DFT results

1. intermediate in the aqueous cleavage of the Hf-N bond of HfF3-NHHf(OH)3 (a cluster model of the oxidised surface of a nitride of Hf) by HF, 3 further explicit waters, etchant at 1 mol/L, a path on which the metal first binds the new group; at this point: with the bond whole and a new group other than water on the metal: ωB97M-V/SMD//B3LYP-D4 Hf-N Wiberg bond order (bond to the leaving group) 0.45, intrinsic atomic orbital charge on the central Hf 1.88 e, intrinsic atomic orbital charge on the leaving N -1.00 e, Hf-O Wiberg bond order (new bond) 0.37
2. intermediate in the aqueous cleavage of the Hf-N bond of HfF3-NHHf(OH)3 (a cluster model of the oxidised surface of a nitride of Hf) by H3PO4, 3 further explicit waters, etchant at 1 mol/L, a path on which the metal first binds the new group; at this point: with the bond whole and a new group other than water on the metal: ωB97M-V/SMD//B3LYP-D4 Hf-N Wiberg bond order (bond to the leaving group) 0.45, intrinsic atomic orbital charge on the central Hf 1.85 e, intrinsic atomic orbital charge on the leaving N -0.99 e